Computed values

Within r2SCAN+rVV10, a surface Si atom (bonded to 3 Si, and to O of the adsorbate; level with the adsorbate-free surface's top heavy atom) beside reacted acetone (turned into C3H7O (with H from the slab, on Si)) on Si(100)-(2×1):H with H–Si–Si–H dimers (surface coverage 0.85 nm⁻²) (remark: other products may be lower) is found to have a smallest bonded Si–Si distance of 2.37 Å, an upper end of the Si–Si bond-length range of 2.40 Å and a bond length between surface Si and adsorbate O of 1.65 Å.
A surface Si atom (bonded to 2 Si and 3 Ti, and to O and C of the adsorbate; level with the adsorbate-free surface's top heavy atom) beside intact adsorbed CoCp(CO)2 on TiSi₂(001) (Strukturbericht C54, clean surface) (surface coverage 0.64 nm⁻²) was studied in r2SCAN+rVV10 (remark: the thin slab distorts; the surface is metastable, as it has a lower form; at best metastable, as a reacted form is lower; a bond of the surface opens), where its smallest bonded Si–Si distance equals 2.45 Å, its upper end of the Si–Si bond-length range equals 2.57 Å, its d_min(Si–Ti) equals 2.61 Å, its max. Si-Ti bond distance equals 2.66 Å, its bond length between surface Si and adsorbate O equals 1.78 Å and its bond length between surface Si and adsorbate C equals 2.07 Å.